DFT results

[DFT (PBEsol)] Ru7Ge3Si (P-6m2): density of states within about 0.4 eV of the Fermi level = 1.040 states/eV per atom, spin polarisation near the Fermi level = -2.27 %, largest spin moment on one atom = 0.500 μB
[DFT (PBEsol)] Cu4BaAs2 (R-3m), +0.8% (0001) biaxial strain: density of states within about 0.2 eV of the Fermi level = 0.259 states/eV per atom, energy relative to the unstrained cell = 1.191 meV/atom, mean in-plane stress, positive in tension = 1.529 GPa
[hybrid DFT (HSE06)] BiInCs2I6 (R3): mean electron effective mass = 0.20 electron masses
[DFT (PBEsol)] InPd2AgAu (R3m), lattice parameters set to AuAgCu2In values: theoretical band gap = 0.00 eV
[DFT (r2SCAN)] SnCdPb6Se8 (P2/m), under uniaxial strain of -1.5% in the [100] direction: energy relative to the unstrained cell = 1.157 meV/atom, uniaxial stress, positive in tension = -0.831 GPa
[rVV10] GeH3BCl5PPb (P21/m), at 1 GPa: volume = 23.7 Å³ per atom
[DD-r²SCANH] YOCl (R-3m): theoretical band gap = 7.19 eV
[DFT (LDA)] NbSTe (Cm): density of states within about 0.4 eV of the Fermi level = 0.715 states/eV per atom
[PBEsol0] KCd2Mg2As3 (R-3m): theoretical smallest direct gap = 1.077 eV
[hybrid DFT (HSE06)] Ba2ZnO2Cl2 (C2/m), on the lattice of Sr2ZnO2Cl2: mean distance to the nearest neighbour = 2.326 Å, mean distance from the Ba site to its 3 nearest neighbours = 2.506 Å
[DFT (PBEsol)] InIr2Sc (Fm-3m): formation energy = -0.63 eV per atom
[hybrid DFT (HSE06)] AuPd5Sb3 (P6_3/mcm), at 2.5 GPa: theoretical band gap = 0.00 eV
[hybrid DFT (HSE06)] CaAg6Ge2 (P4/mmm), on the lattice of CaAg6Sn2: theoretical band gap = 0.00 eV
[PBEsol+D3(BJ)] GaCd2AgS4 (Pmn2_1), -1.5% (001) biaxial strain: mean electron effective mass = 0.13 electron masses
[PET-OMAD-S (machine-learned potential)] ScNaS2 (P6_3/mmc): shear modulus (Hill average) = 29.60 GPa, Young's modulus (Hill average) = 74.78 GPa, elastic constant C11 = 109.9 GPa, elastic constant C12 = 31.70 GPa, elastic constant C13 = 26.31 GPa, elastic constant C33 = 88.38 GPa
[DFT (r2SCAN)] V2TaHfO8 (C2/m): volume = 11.1 Å³ per atom